Calculated properties

CuGaAl (space group F-43m) was studied in PBE, where its elastic constant C44 equals 51.08 GPa, its Poisson's ratio (Hill average) equals 0.297, its longitudinal speed of sound in a polycrystal equals 5.069 km/s, its transverse speed of sound in a polycrystal equals 2.723 km/s and its elastic Debye temperature equals 357.1 K.